{"formula": "aqueous [Mn(NH3)5(H2O)]²⁺", "case": "octahedral, sextet", "xc": "B3LYP-D4/C-PCM with 12 explicit outer waters", "mean Mn–N(ammine) distance [Å]": 2.286, "mean Mn–O(water) bond distance [Å]": 2.330, "number of hydrogen bonds accepted from the solute by outer-shell water molecules": 6, "no. of H-bonds accepted from outer H₂O": 1}